(0001) face of beta-Si3N4 bearing 6.0 NH2 and 6.0 NH species per square nanometre, surface Si atom (bonded to 3 N, and to F of the adsorbate; 1.4 Å below the adsorbate-free surface's top heavy atom) beside reacted XeF2 (split into Xe (with no bond to the surface), F (with no bond to the surface) and F (on Si)), coverage 0.67 per nm² by PBEsol ΔSCF on r2SCAN+rVV10 geometries (remark: its lab check passed, but had no case like this; other products may be lower) => core-level Si 2p3/2 binding energy (from the vacuum level of the adsorbate-free surface, calibrated to one measured line) 105.39 eV, core-level Si 2p3/2 binding-energy shift (relative to the substrate's own line) 0.84 eV
Si(100)-(2×1), with one H on each dimer atom, surface Si atom (bonded to H and 2 Si, and to Cl of the adsorbate; level with the adsorbate-free surface's top heavy atom) beside reacted SOCl2 (split into ClOS (on Si) and Cl (on Si)), coverage 0.85 per nm² by r2SCAN ΔSCF on r2SCAN+rVV10 geometries (remark: its lab check passed, but had no case like this; other products may be lower) => core-level Si 2p3/2 binding energy (from the vacuum level of the adsorbate-free surface, calibrated to one measured line) 105.02 eV, core-level Si 2p3/2 binding-energy shift (relative to the substrate's own line) 1.17 eV, initial-state part of the Si 2p3/2 shift (relative to the substrate's own line) 0.73 eV, final-state (screening) part of the Si 2p3/2 shift (relative to the substrate's own line) 0.44 eV
bare Ir(111), Si atom (bonded to H and 3 N) of intact adsorbed SiH(NMe2)3, coverage 0.98 per nm² by PBEsol ΔSCF on r2SCAN+rVV10 geometries (remark: its lab check passed, but had no case like this; at best metastable, as a reacted form is lower) => core-level Si 2p3/2 binding energy (from the Fermi level, calibrated to one measured line) 101.05 eV
amorphous SiO2 with 4.1 OH per nm², Si atom (in C7H18NSi, which has no bond to the surface; bonded to N and 3 C) of reacted trimethyl(pyrrolidino)silane (turned into C7H18NSi (with H from the slab, with no bond to the surface)), coverage 0.69 per nm² by HSE06 ΔSCF on r2SCAN+rVV10 geometries (remark: its lab check passed, but had no case like this; one small patch, and a learned potential made the glass; the surface is metastable, as it has a lower form; other products may be lower) => core-level Si 2p3/2 binding energy (from the vacuum level of the adsorbate-free surface, calibrated to one measured line) 107.08 eV, core-level Si 2p3/2 binding-energy shift (relative to the substrate's own line) -1.83 eV
clean C54 TiSi2(001) surface, surface Si atom (bonded to 2 Si and 3 Ti, and to O of the adsorbate; 0.2 Å below the adsorbate-free surface's top heavy atom) beside reacted O3 (split into 3 × O (on Si and Ti)), coverage 0.64 per nm² by r2SCAN ΔSCF on r2SCAN+rVV10 geometries (remark: its lab check passed, but had no case like this; the thin slab distorts; the surface is metastable, as it has a lower form; other products may be lower) => core-level Si 2p3/2 binding energy (from the Fermi level, calibrated to one measured line) 99.85 eV, core-level Si 2p3/2 binding-energy shift (relative to the substrate's own line) 0.87 eV, initial-state part of the Si 2p3/2 shift (relative to the substrate's own line) 0.79 eV, final-state (screening) part of the Si 2p3/2 shift (relative to the substrate's own line) 0.08 eV
Si-terminated bare CoSi2(111) surface (outermost trilayer Si-Co-Si), surface Si atom (bonded to 3 Co and 3 Si, and to Cl of the adsorbate; 0.1 Å below the adsorbate-free surface's top heavy atom) beside reacted Cl2 (split into 2 × Cl (on Co and Si)), coverage 0.91 per nm² by RPBE ΔSCF on r2SCAN+rVV10 geometries (remark: its lab check passed, but had no case like this; other products may be lower) => core-level Si 2p3/2 binding energy (from the Fermi level, calibrated to one measured line) 99.66 eV, core-level Si 2p3/2 binding-energy shift (relative to the substrate's own line) 0.16 eV
H/Si0.5Ge0.5(100)-(2×1) with two H per dimer, one on each atom, surface Si atom (bonded to Si and 2 Ge, and to O of the adsorbate; level with the adsorbate-free surface's top heavy atom) beside reacted acetylacetone (enol) (turned into C5H9O2 (with H from the slab, on Si)), coverage 0.82 per nm² by r2SCAN ΔSCF on r2SCAN+rVV10 geometries (remark: one random arrangement of the alloy; other products may be lower) => core-level Si 2p3/2 binding energy (from the vacuum level of the adsorbate-free surface, calibrated to one measured line) 104.79 eV, core-level Si 2p3/2 binding-energy shift (relative to the substrate's own line) 0.84 eV, initial-state part of the Si 2p3/2 shift (relative to the substrate's own line) 0.51 eV, final-state (screening) part of the Si 2p3/2 shift (relative to the substrate's own line) 0.33 eV
clean (010) face of orthorhombic NiSi (Pnma, shortest axis b), surface Si atom (bonded to 4 Ni and Si, and to S of the adsorbate; level with the adsorbate-free surface's top heavy atom) beside intact adsorbed COS, coverage 0.89 per nm² by PBEsol ΔSCF on r2SCAN+rVV10 geometries (remark: its lab check passed, but had no case like this; the thin slab distorts; the surface is metastable, as it has a lower form) => core-level Si 2p3/2 binding energy (from the Fermi level, calibrated to one measured line) 99.72 eV, core-level Si 2p3/2 binding-energy shift (relative to the substrate's own line) -0.05 eV
clean Ru(0001) surface, Si atom (bonded to C and 3 Cl) of intact adsorbed Si(nPr)Cl3, coverage 0.99 per nm² by RPBE ΔSCF on r2SCAN+rVV10 geometries (remark: its lab check passed, but had no case like this; at best metastable, as a reacted form is lower) => core-level Si 2p3/2 binding energy (from the Fermi level, calibrated to one measured line) 102.55 eV
Mo(110)-(2×1) with 0.5 ML of O in threefold hollow sites, Si atom (in C3H9Si; bonded to 3 C, and to O of the surface) of reacted SiMe3Cl (split into C3H9Si (on O) and Cl (on Mo)), coverage 0.89 per nm² by RPBE ΔSCF on r2SCAN+rVV10 geometries (remark: its lab check passed, but had no case like this; other products may be lower) => core-level Si 2p3/2 binding energy (from the Fermi level, calibrated to one measured line) 100.87 eV
clean α-Al2O3(0001) surface, Si atom (in Cl5Si2; bonded to 3 Cl and Si) of reacted Si2Cl6 (split into Cl5Si2 (on Al and O) and Cl (on Al)), coverage 0.73 per nm² by PBEsol ΔSCF on r2SCAN+rVV10 geometries (remark: its lab check passed, but had no case like this; other products may be lower) => core-level Si 2p3/2 binding energy (from the vacuum level of the adsorbate-free surface, calibrated to one measured line) 107.28 eV
bare Cu(111), Si atom (in SiH3; bonded to 3 H, and to 3 Cu of the surface; one of 2 alike) of reacted Si2H6 (split into 2 × SiH3 (on Cu)), coverage 1.14 per nm² by PBEsol ΔSCF on r2SCAN+rVV10 geometries (remark: its lab check passed, but had no case like this; other products may be lower) => core-level Si 2p3/2 binding energy (from the Fermi level, calibrated to one measured line) 99.65 eV
hydrogen-terminated 4H-SiC(0001) with a single Si–H bond on every outermost Si atom, surface Si atom (bonded to 3 C, and to O of the adsorbate; 0.1 Å below the adsorbate-free surface's top heavy atom) beside reacted RuO4 (split into ORu (on C and Si) and 3 × OH (with H from the slab, on Si)), coverage 1.02 per nm² by HSE06 ΔSCF on r2SCAN+rVV10 geometries (remark: its lab check passed, but had no case like this; other products may be lower) => core-level Si 2p3/2 binding energy (from the vacuum level of the adsorbate-free surface, calibrated to one measured line) 106.24 eV, core-level Si 2p3/2 binding-energy shift (relative to the substrate's own line) 0.59 eV